Task: estimate the r2SCAN result for BaCaPt2Zn2 in P-3m1.
Answer: plasma frequency 4.27 eV, RMS Fermi velocity 7.26 ×10⁵ m/s, resistivity–mean free path product (ρλ) 20.6 ×10⁻¹⁶ Ω m², minimum unscreened plasma frequency 2.12 eV, highest plasma frequency ωp in any direction 5.01 eV and ρ × λ (best axis) 15.5 ×10⁻¹⁶ Ω m²

Task: estimate the r2SCAN result for Ga6 Mg4 Pt7 in Im-3m.
Answer: plasma frequency 5.00 eV, RMS Fermi velocity 6.99 ×10⁵ m/s and resistivity–mean free path product (ρλ) 14.2 ×10⁻¹⁶ Ω m²